| Formula | System | Theory | Remark | Kinetic energy of the reflected Ne [eV] | Share of its energy that the reflected Ne keeps [%] | Exit angle of the reflected Ne (from the normal) [degrees] | Scattering angle of the reflected Ne (from its incident direction) [degrees] |
|---|---|---|---|---|---|---|---|
| Si(100)-(2×1), with one Cl on each dimer atom | one impact of a neutral 25 eV Ne atom, incident along the normal, aimed at a point 0.1 Å from the highest Si atom, on a line that passes 0.75 Å from Cl 1.9 Å above the top and 0.10 Å from Si at the top, slab at 0 K | r2SCAN molecular dynamics | not checked against measurements; one trajectory, not a mean | 1.05 | 4.2 | 18 | 162 |
| restructured variant of non-crystalline Si₃N₄ carrying both NH and F | one impact of a neutral 25 eV Ne atom, incident along the normal, aimed at a point 0.1 Å from the highest Si atom, on a line that passes 0.69 Å from F 0.6 Å above the top and 0.10 Å from Si 0.8 Å below the top, slab at 0 K | r2SCAN molecular dynamics | not checked against measurements; one trajectory, not a mean; a learned potential made the glass | 0.81 | 3.2 | 9 | 171 |